First-principles data

Within PBEsol, La2RuAlO6 (I4/m) (+1.5% biaxial strain in the (001) plane) is found to have a volume of 11.7 Å³/atom.
scandium copper indium oxide (ScCu4In3O8) (C2/m, #12) (biaxial ε∥ = +1.6%, (001) plane) was studied in MACE-MPA-0 (machine-learned potential), where its volume equals 14.3 Å³/atom.
cesium potassium indium iodide (Cs2KInI6) (Fm-3m, #225) (biaxial ε∥ = +1.2%, (001) plane) was studied in MACE-MPA-0 (machine-learned potential), where its volume equals 51.6 Å³/atom.
Within PBE, hexagonal Pd2Ge (P-62m, #189) is found to have a volume of 15.6 Å³/atom.